Calculated properties

r2SCAN+rVV10 run on Fm-3m Fe3Al(100) on Pm-3m BaZrO3(100) finished: shortest distance across = 1.97 Å, interface dipole = 0.76 eV
r²SCAN run on Be-doped W at 800 K finished: free energy of segregation to grain boundaries = -1.950 eV, segregation energy at the deepest site = -2.572 eV, volume added per dissolved atom = -4.615 Å³
r2SCAN+rVV10 run on R-3c In5Cl9(01-12) on P-3m1 Sm2O2S(01-11) finished: work of separation = 0.49 J/m², shortest distance across = 2.10 Å, interface dipole = 0.73 eV
r2SCAN+rVV10 with HSE06 band edges run on Fm-3m Rb₂Te(110)/Fm-3m RbBr(110) finished: valence offset (film less substrate) = 2.33 eV, conduction offset (film less substrate) = -0.51 eV